Calculated properties

Task: estimate the DFT-PBEsol result for the (010) UAg<sub>2</sub>Tl<sub>2</sub>Se<sub>4</sub> surface [C2/m, monoclinic] (film thickness 6.3 Å).
Answer: density of states within about 0.2 eV of the Fermi level 0.323 states/eV per atom, spin polarisation near the Fermi level 20.40 % and largest spin moment on one atom 0.734 μB